Calculated properties

r²SCAN+U run on monoclinic Rb2Fe(SO4)2·6H2O (space group P21/c, no. 14) finished: onset of opposite-spin states below the top of the valence band = 1.41 eV, absolute difference between majority- and minority-spin CBM energies = 0.02 eV
DFT-r2SCAN run on orthorhombic AmP2O7 (space group Pca21, no. 29) finished: onset of opposite-spin states below the top of the valence band = 0.58 eV, absolute difference between majority- and minority-spin CBM energies = 2.05 eV
r²SCAN+U run on cubic SrUF6 (space group Fm-3m, no. 225) finished: onset of opposite-spin states below the top of the valence band = 4.12 eV, absolute difference between majority- and minority-spin CBM energies = 0.63 eV
r²SCAN+U run on monoclinic BaFe(AsO4)2 (space group C2, no. 5) finished: onset of opposite-spin states below the top of the valence band = 0.03 eV, absolute difference between majority- and minority-spin CBM energies = 3.27 eV
r²SCAN+U run on Li2MgMn3O8 (space group P4332) finished: onset of opposite-spin states below the top of the valence band = 0.34 eV, absolute difference between majority- and minority-spin CBM energies = 0.52 eV
r²SCAN+rVV10 run on monoclinic Na3ScNp2Se6 (space group C2/m, no. 12) finished: onset of opposite-spin states below the top of the valence band = 1.65 eV, absolute difference between majority- and minority-spin CBM energies = 0.33 eV
r²SCAN+U run on RbInUCl6 (space group P-31c) finished: onset of opposite-spin states below the top of the valence band = 0.43 eV, absolute difference between majority- and minority-spin CBM energies = 0.89 eV
r²SCAN+U run on Li2CrVO4 (space group P2/m) finished: onset of opposite-spin states below the top of the valence band = 0.72 eV, absolute difference between majority- and minority-spin CBM energies = 0.95 eV
DFT-r2SCAN run on CsEuO2 (space group P63/mmc) finished: onset of opposite-spin states below the top of the valence band = 1.30 eV, absolute difference between majority- and minority-spin CBM energies = 2.19 eV
DFT-r2SCAN run on trigonal NaPdAlF6 (space group P-31c, no. 163) finished: onset of opposite-spin states below the top of the valence band = 0.35 eV, absolute difference between majority- and minority-spin CBM energies = 2.75 eV
r²SCAN+U run on orthorhombic K3Pu2O7 (space group Cmc21, no. 36) finished: onset of opposite-spin states below the top of the valence band = 0.08 eV, absolute difference between majority- and minority-spin CBM energies = 0.40 eV
DFT-r2SCAN run on tetragonal Zn3Al2Cr12Se24 (space group I-4m2, no. 119) finished: onset of opposite-spin states below the top of the valence band = 0.15 eV, absolute difference between majority- and minority-spin CBM energies = 0.10 eV
r²SCAN+rVV10 run on rhombohedral K4LaCe3S8 (space group R-3m, no. 166) finished: onset of opposite-spin states below the top of the valence band = 2.06 eV, absolute difference between majority- and minority-spin CBM energies = 0.12 eV
DFT-r2SCAN run on Fr2TlGdF6 (space group Fm-3m) finished: onset of opposite-spin states below the top of the valence band = 0.14 eV, absolute difference between majority- and minority-spin CBM energies = 0.09 eV
r²SCAN+U run on Ni5ZrO4(BO3)2 (space group Pmc21) finished: onset of opposite-spin states below the top of the valence band = 0.57 eV, absolute difference between majority- and minority-spin CBM energies = 0.06 eV
r²SCAN+U run on monoclinic LaCrF7 (space group P21/c, no. 14) finished: onset of opposite-spin states below the top of the valence band = 1.31 eV, absolute difference between majority- and minority-spin CBM energies = 1.48 eV
r²SCAN+rVV10 run on triclinic Cs4La6OsBr13 (space group P-1, no. 2) finished: onset of opposite-spin states below the top of the valence band = 0.16 eV, absolute difference between majority- and minority-spin CBM energies = 0.36 eV
r²SCAN+rVV10 run on K3CeU2Se6 (space group C2/m) finished: onset of opposite-spin states below the top of the valence band = 2.19 eV, absolute difference between majority- and minority-spin CBM energies = 0.39 eV
r²SCAN+U run on triclinic MnFe3Sb2(PO4)6 (space group P1, no. 1) finished: onset of opposite-spin states below the top of the valence band = 0.23 eV, absolute difference between majority- and minority-spin CBM energies = 0.53 eV
r²SCAN+rVV10 run on triclinic (O2)PbF5 (space group P-1, no. 2) finished: onset of opposite-spin states below the top of the valence band = 0.47 eV, absolute difference between majority- and minority-spin CBM energies = 0.58 eV
r²SCAN+U run on Ba2LaCrO6 (space group C2/m) finished: onset of opposite-spin states below the top of the valence band = 0.42 eV, absolute difference between majority- and minority-spin CBM energies = 0.85 eV
DFT-r2SCAN run on monoclinic BaCaAmSbO6 (space group C2/c, no. 15) finished: onset of opposite-spin states below the top of the valence band = 2.49 eV, absolute difference between majority- and minority-spin CBM energies = 1.54 eV
r²SCAN+U run on Ni5(Se2O5)2(HSeO3)2Cl4 (space group C2/c) finished: onset of opposite-spin states below the top of the valence band = 0.22 eV, absolute difference between majority- and minority-spin CBM energies = 0.12 eV
r²SCAN+U+rVV10 run on CsCdMnCl6 (space group C2) finished: onset of opposite-spin states below the top of the valence band = 0.47 eV, absolute difference between majority- and minority-spin CBM energies = 2.50 eV